Ir2PdZr (P4/mmm), W_Zr center, substituted fraction x = 1/8 / DFT-PBEsol / DOS within ~0.4 eV of EF: 0.652 states/eV per atom
Co4NiPd(11-20) surface (P3m1), 3.8 Å thin film / DFT-PBEsol / surface energy: 2.58 J/m²